Computed values

compound & system & theory & remark & result \\
\hline
InGaZnO$_{4}$ in a low-density amorphous state at 4.75 g/cm³ & In atom (neighbours O at 2.10, 2.17, 2.19 and 2.20 Å; H at 1.75 Å; nearest metal Ga at 2.95 Å; 1.75 Å from the defect) at interstitial H (charge -1; as H on metal; nearest metals In at 1.7 Å, Ga at 2.8 Å, Ga at 3.5 Å and Zn at 3.7 Å) & LAK on r²SCAN geometries & such values missed their lab check, which had only other elements; a learned potential made the glass; usually not the lowest form at this charge & nuclear quadrupole interaction constant C_Q(¹¹⁵In) 454 MHz; quadrupole asymmetry parameter η 0.70 \\
non-crystalline In–Ga–Zn oxide with [In]:[Ga]:[Zn] = 10:1:1 & In atom (bonded to 6 O at 2.12 to 2.42 Å), melt-quench model no. 4, without defects & r²SCAN with semicore states & such values missed their lab check, which had only other elements; a learned potential made the glass & nuclear quadrupole interaction constant C_Q(¹¹⁵In) 193 MHz \\
non-crystalline In–Ga–Zn oxide with [In]:[Ga]:[Zn] = 2:2:1 & In atom (bonded to 6 O; 3.56 Å from the defect) at interstitial H (charge -1; as a hydroxyl; nearest metals Ga at 2.7 Å, Zn at 2.7 Å, In at 2.9 Å, In at 2.9 Å and In at 3.1 Å) & LAK on r²SCAN geometries & such values missed their lab check, which had only other elements; a learned potential made the glass; metals trap two of the electrons, and in HSE06 such forms are almost never as stable as charge +1 & nuclear quadrupole interaction constant C_Q(¹¹⁵In) 203 MHz \\
non-crystalline In–Ga–Zn oxide with [In]:[Ga]:[Zn] = 3:1:1 & In atom (bonded to 5 O; 3.98 Å from the defect) at interstitial H (charge -1; as a hydroxyl; nearest metals In at 2.4 Å, In at 2.5 Å, In at 2.9 Å, Ga at 2.9 Å and Ga at 3.3 Å) & LAK on r²SCAN geometries & such values missed their lab check, which had only other elements; a learned potential made the glass; metals trap two of the electrons, and in HSE06 such forms are almost never as stable as charge +1 & nuclear quadrupole interaction constant C_Q(¹¹⁵In) -76 MHz \\
non-crystalline In–Ga–Zn oxide with [In]:[Ga]:[Zn] = 4:1:1 & In atom (bonded to 6 O; 3.90 Å from the defect) at an O vacancy holding one H (charge +1; as H on metal; the missing O was bonded to 2 In, 1 Ga and 1 Zn; nearest metals Ga at 2.0 Å, Zn at 2.2 Å, In at 2.4 Å, In at 2.6 Å and In at 2.8 Å) & LAK on r²SCAN geometries & such values missed their lab check, which had only other elements; a learned potential made the glass & nuclear quadrupole interaction constant C_Q(¹¹⁵In) 183 MHz \\
indium zinc oxide (amorphous, 1 In per 1 Zn) & In atom (bonded to 6 O; 3.49 Å from the defect) at interstitial H (charge -1; as a hydroxyl; nearest metals In at 2.6 Å, Zn at 2.6 Å, In at 2.6 Å, Zn at 2.7 Å and In at 2.9 Å) & LAK on r²SCAN geometries & such values missed their lab check, which had only other elements; a learned potential made the glass; it may ionize in a larger cell; metals trap two of the electrons, and in HSE06 such forms are almost never as stable as charge +1 & nuclear quadrupole interaction constant C_Q(¹¹⁵In) 201 MHz \\
non-crystalline In–Ga–Zn oxide with [In]:[Ga]:[Zn] = 4:2:3 & In atom (bonded to 5 O; 3.89 Å from the defect) at an O vacancy holding two H (charge +2; as one H on metal and a hydroxyl; the missing O was bonded to 1 In, 1 Ga and 2 Zn; nearest metals Ga at 1.8 Å, Zn at 2.1 Å, In at 2.5 Å, Zn at 2.9 Å and Zn at 3.5 Å) & DFT (r2SCAN) & such values missed their lab check, which had only other elements; a learned potential made the glass & nuclear quadrupole interaction constant C_Q(¹¹⁵In) -213 MHz; quadrupole asymmetry parameter η 0.74 \\
amorphous In-Ga oxide (In:Ga = 1:2) & In atom (bonded to 6 O; 3.30 Å from the defect) at an O vacancy (charge +2; the missing O was bonded to 1 In and 2 Ga; nearest metals In at 1.9 Å, Ga at 2.0 Å, Ga at 2.1 Å, In at 3.3 Å and In at 3.4 Å) & DFT (r2SCAN) & such values missed their lab check, which had only other elements; a learned potential made the glass; includes a lasting rearrangement of the glass & nuclear quadrupole interaction constant C_Q(¹¹⁵In) 222 MHz; quadrupole asymmetry parameter η 0.74 \\
indium gallium oxide (amorphous, 3 In per 1 Ga) & In atom (bonded to 6 O at 2.14 to 2.28 Å), melt-quench model no. 3, without defects & LAK on r²SCAN geometries & such values missed their lab check, which had only other elements; a learned potential made the glass & nuclear quadrupole interaction constant C_Q(¹¹⁵In) 201 MHz \\
non-crystalline In–Ga–Zn oxide with [In]:[Ga]:[Zn] = 3:1:2 & In atom (bonded to 6 O at 2.09 to 2.31 Å), melt-quench model no. 1, without defects & HSE06 on r²SCAN geometries & such values missed their lab check, which had only other elements; a learned potential made the glass & nuclear quadrupole interaction constant C_Q(¹¹⁵In) 219 MHz \\
non-crystalline In–Ga–Zn oxide with [In]:[Ga]:[Zn] = 1:1:2 & In atom (bonded to 5 O; to 6 O without the defect; 3.79 Å from the defect) at an O vacancy (charge 0; the missing O was bonded to 2 In and 1 Ga; nearest metals In at 2.0 Å, In at 2.4 Å, Ga at 2.6 Å, Zn at 3.1 Å and In at 3.8 Å) & LAK on r²SCAN geometries & such values missed their lab check, which had only other elements; a learned potential made the glass & nuclear quadrupole interaction constant C_Q(¹¹⁵In) -136 MHz \\
In$_{2}$O$_{3}$ in the amorphous phase & In atom (bonded to 5 O; 3.20 Å from the defect) at interstitial H (charge -1; as a hydroxyl; nearest metals In at 2.9 Å, In at 2.9 Å, In at 2.9 Å, In at 3.0 Å and In at 3.0 Å) & LAK on r²SCAN geometries & such values missed their lab check, which had only other elements; a learned potential made the glass; it may ionize in a larger cell; metals trap two of the electrons, and in HSE06 such forms are almost never as stable as charge +1; includes a lasting rearrangement of the glass & nuclear quadrupole interaction constant C_Q(¹¹⁵In) -137 MHz \\
amorphous In-Ga-Zn oxide (In:Ga:Zn = 1:1:4) & In atom (bonded to 6 O at 2.06 to 2.27 Å), defect-free, quenched sample 3 & LAK on r²SCAN geometries & such values missed their lab check, which had only other elements; a learned potential made the glass & nuclear quadrupole interaction constant C_Q(¹¹⁵In) 205 MHz \\
indium zinc oxide (amorphous, 1 In per 3 Zn) & In atom (bonded to 6 O at 2.14 to 2.62 Å), melt-quench model no. 2, without defects & DFT (r2SCAN) & such values missed their lab check, which had only other elements; a learned potential made the glass & nuclear quadrupole interaction constant C_Q(¹¹⁵In) 223 MHz; quadrupole asymmetry parameter η 0.44 \\
indium zinc oxide (amorphous, 2 In per 1 Zn) & In atom (neighbours O at 2.06, 2.15, 2.17, 2.37 and 2.44 Å; H at 1.81 Å; nearest metal Zn at 3.13 Å; 1.81 Å from the defect) at an O vacancy holding two H (charge 0; as two H on metals; the missing O was bonded to 4 In; nearest metals In at 2.1 Å, In at 2.2 Å, In at 2.7 Å, In at 3.0 Å and In at 3.5 Å) & DFT (r2SCAN) & such values missed their lab check, which had only other elements; a learned potential made the glass; the structure isn't a minimum in HSE06 & nuclear quadrupole interaction constant C_Q(¹¹⁵In) 378 MHz; quadrupole asymmetry parameter η 0.81 \\
amorphous In-Ga-Zn oxide (In:Ga:Zn = 5:1:3) & In atom (bonded to 6 O at 2.04 to 2.41 Å) (the lower in coupling of 2 such), defect-free, quenched sample 4 & DFT (r2SCAN) & such values missed their lab check, which had only other elements; a learned potential made the glass & nuclear quadrupole interaction constant C_Q(¹¹⁵In) -351 MHz; quadrupole asymmetry parameter η 0.14 \\
indium zinc oxide (amorphous, 5 In per 1 Zn) & In atom (with a share of the trapped electrons; neighbours O at 2.09, 2.10 and 2.13 Å; nearest metal Zn at 2.59 Å; 1.66 Å from the defect) at an O vacancy (charge 0; the missing O was bonded to 1 In and 2 Zn; nearest metals In at 1.7 Å, Zn at 1.7 Å, Zn at 2.6 Å, In at 3.5 Å and In at 3.6 Å) & DFT (r2SCAN) & such values missed their lab check, which had only other elements; a learned potential made the glass & nuclear quadrupole interaction constant C_Q(¹¹⁵In) -340 MHz; quadrupole asymmetry parameter η 0.32 \\
indium gallium oxide (amorphous, 2 In per 1 Ga) & In atom (bonded to 5 O; to 6 O without the defect; 3.17 Å from the defect) at interstitial H (charge -1; as a hydroxyl; nearest metals In at 2.5 Å, Ga at 2.5 Å, In at 2.6 Å, In at 2.6 Å and In at 2.9 Å) & HSE06 on r²SCAN geometries & such values missed their lab check, which had only other elements; a learned potential made the glass; it may ionize in a larger cell; metals trap two of the electrons, and in HSE06 such forms are almost never as stable as charge +1; includes a lasting rearrangement of the glass & nuclear quadrupole interaction constant C_Q(¹¹⁵In) 206 MHz \\
non-crystalline In–Ga–Zn oxide with [In]:[Ga]:[Zn] = 5:1:6 & In atom (bonded to 5 O; 3.72 Å from the defect) at an O vacancy holding one H (charge +1; as H on metal; the missing O was bonded to 1 In, 1 Ga and 2 Zn; nearest metals Ga at 1.8 Å, Zn at 2.0 Å, In at 2.1 Å, Zn at 2.7 Å and Zn at 3.0 Å) & HSE06 on r²SCAN geometries & such values missed their lab check, which had only other elements; a learned potential made the glass & nuclear quadrupole interaction constant C_Q(¹¹⁵In) 293 MHz \\